First-principles data

nickel niobium oxide (NiNb2O6) (space group P4_2/mnm)
functional: r2SCAN+U
theoretical density: 5.55 g/cm3
formation energy ΔEcp relative to the most competing phases: 30 meV atom⁻¹

barium magnesium tantalum nitride (BaMgTaN3) (space group P2_1/c), ISPIN = 1
functional: r2SCAN
volume per atom: 16.4 A^3/atom

HfSi2N4 (space group R-3)
functional: r2SCAN
theoretical density: 5.76 g/cm3
formation energy ΔEcp relative to the most competing phases: 86 meV atom⁻¹
cohesion energy: 6.37 eV atom⁻¹

yttrium cobalt selenide (Y2Co2Se5) (space group Immm)
functional: r2SCAN+rVV10
theoretical density: 5.45 g/cm3
formation energy ΔEcp relative to the most competing phases: 100 meV atom⁻¹
cohesion energy: 4.83 eV atom⁻¹
DOS at the Fermi level: 0.06 per eV per atom

VFe (space group I4/mcm), (103) surface
functional: PBEsol
surface energy γ: 2.63 J m⁻²

Bi3O2Se3 (space group I4/mmm)
functional: r2SCAN+D4
total magnetic moment per atom: 0.00 μ_B/atom

scandium gallium hafnium oxide (ScGaHfO5) (space group P-1)
functional: r2SCAN
formation energy: -3.22 eV atom⁻¹

TeS5 (space group C2)
functional: HSE06
theoretical E_gap: 2.21 eV

Sr2Gd2Lu2NiTe5 (space group Cm)
functional: r2SCAN
theoretical density: 6.80 g/cm3
cohesion energy: 4.43 eV atom⁻¹
DOS at the Fermi level: 0.174 per eV per atom

PbGeTe2 (space group Fd-3m)
functional: r2SCAN+rVV10
theoretical density: 7.39 g/cm3
formation energy ΔEcp relative to the most competing phases: 47 meV atom⁻¹
cohesion energy: 3.27 eV atom⁻¹

YMo intermetallic (space group C2/m)
functional: r2SCAN
remark: the magnetic order is undecided
site magnetic moment (max.): 0.40 Bohr magnetons
magnetic polarization J: 0.02 T
Fermi-level spin polarization magnitude: 7 %
lowest energy among non-FM spin configurations, referenced to FM: -3 meV per magnetic atom

Fe2Pd3CuAl6 intermetallic (space group P-3m1)
functional: PBEsol
formation energy: -0.58 eV atom⁻¹

potassium gallium telluride (KGaTe2) (space group I-42d)
functional: HSE06
formation energy: -0.79 eV atom⁻¹

ordered Mg0.6Zn0.4O (space group Cmc2_1)
functional: r2SCAN
volume per atom: 11.8 A^3/atom

cubic ZnO2
functional: r2SCAN+U
total magnetic moment per atom: 0.00 μ_B/atom

BaSr5TiRu3SbO18 (space group R3)
functional: r2SCAN
volume per atom: 12.8 A^3/atom